cubic Ge3Pt4SnY4 (space group P-43m) by MACE-MPA-0 (machine-learned potential) → largest normal-mode wavenumber at the simulation cell's Brillouin-zone center 173.2 1/cm
monoclinic O8ScTa2Y (space group P2) by DFT-PBEsol → mean atomic volume 12.1 Å^3/atom
monoclinic Mg2O3Zn(001) surface (space group C2/m), slab thickness = 17.0 Å by DFT-PBEsol → avg. NN distance rNN 2.060 Å, z_max − z_min of the slab's atomic positions 16.03 Å, shortest interatomic contact 1.957 Å
CuPt-ordered GaInP2(11-20) surface, slab thickness = 6.1 Å by HSE06@PBE → ionization potential 5.71 eV
Zr3TiN2 (space group Amm2), (010) surface, 3.8 Å film by PET-MAD-S 1.6 (machine-learned potential) → γ_surf 2.26 J/m^2
HfZrN2 (space group P4/mmm), neutral N vacancy (next to 4 Hf and 2 Zr), under +1% of biaxial strain in the (001) plane, 32-atom cell by DFT-PBEsol → mean density of states in a window of roughly ±0.4 eV centred on EF 0.338 states/eV per atom
HfSiO4 (space group F-43m), B substituting for Si, 1 in 4 by TPSS → total spin moment per cell 1 Bohr magnetons, maximum local spin moment 0.175 Bohr magnetons
MgZn, (100) surface slab, film thickness ca. 8 Å, Miller–Bravais indices {11-20} in the underlying hexagonal lattice by WC → calculated bandgap energy 0.00 eV
rhombohedral O3Sc2 (space group R-3c) by DFT-PBE → calculated direct band gap 4.318 eV; vs measured: O3Sc2 (Ia-3): band gap 6.0 eV (approximate)
cubic OSZr(001) surface, slab thickness = 5.7 Å by DFT-PBE → avg. NN distance rNN 2.124 Å, z_max − z_min of the slab's atomic positions 4.321 Å, shortest interatomic contact 1.915 Å
orthorhombic AuLa (space group Cmcm), Y dopant on a La site, 1 out of 12 by DFT-PBEsol → substitutional energy -0.13 eV
C11b Si2W(110) surface, slab thickness = 20.4 Å by DFT-PBE (remark: doubtful: it includes the strain energy of another functional's geometry) → γ_surf 2.32 J/m^2
tetragonal HfO8TiZr2 (space group I-4), neutral Hf monovacancy, simulation box of 48 atoms by r²SCAN+D3(BJ)-ATM → total spin moment per cell 4 Bohr magnetons, maximum local spin moment 0.743 Bohr magnetons
AlSc2, (10-10) surface slab, approx. thickness 13 Å, Zr instead of the outermost Sc by DFT-PBEsol → workfunction 3.91 eV
tetragonal Al6CuIrMo(100) surface (space group I4mm), slab thickness = 8.0 Å by DFT-r2SCAN → mean density of states in a window of roughly ±0.2 eV centred on EF 0.501 states/eV per atom
trigonal Ga6In2S3Se5 (space group P3m1), neutral antisite In on the S sublattice (site 2 of 3), 48-atom cell, chemical potentials of the pure elements by PBEsol+D3 (remark: doubtful: it includes the strain energy of another functional's geometry) → formation energy E_f 3.21 eV